DFT results

With DFT (LDA), we obtain for a 2D form of HfTaS2Se2 (biaxial in-plane strain ε = +2.4%) a workfunction of 5.24 eV.

Calculations on SbBSe in R-3m, #166 (+4.5% biaxial strain parallel to (0001)) with r²SCAN+rVV10 yield an a-axis lattice constant of 3.635 Å, a lattice constant c of 32.08 Å, a density of 5.742 g cm⁻³, an average nearest-neighbor distance ⟨dNN⟩ of 2.526 Å, a smallest first-neighbour distance of selenium of 2.737 Å and a maximum first-shell bond length around selenium of 2.737 Å.

With DFT-r2SCAN, we obtain for CrGaF6 in P3, #143 a me* of 4.30 m₀.

With MACE-MPA-0 (machine-learned potential), we obtain for Cu2CdO4 in I41/a (-1.5% biaxial strain in the (001) plane) a strain energy Es of 3.039 meV per atom and a direction-averaged in-plane stress σip (positive for tension) of -2.979 GPa.

With OFR2, we obtain for B1 ScN (-0.75% biaxial strain parallel to (110)) an electronic DOS in a window of about ±0.2 eV centered on the Fermi energy of 0.016 states/eV per atom, a strain energy Es of 2.175 meV per atom and a direction-averaged in-plane stress σip (positive for tension) of -3.797 GPa.

Calculations on Zr2IrNi3Si4 in P-4m2, #115 (+1% biaxial strain parallel to (001)) with MN15-L yield an electronic DOS in a window of about ±0.2 eV centered on the Fermi energy of 0.362 states/eV per atom.

Calculations on PtV in P4/mmm, #123 with DFT-PBEsol yield an electronic DOS in a window of about ±0.4 eV centered on the Fermi energy of 0.826 states/eV per atom.

Calculations on V4Mn5O12 in C2/c, #15 with r²SCAN+rVV10 yield an electronic DOS in a window of about ±0.4 eV centered on the Fermi energy of 0.365 states/eV per atom, a spin polarization near EF of 99.73 % and a largest on-site spin moment of 4.124 μ_B.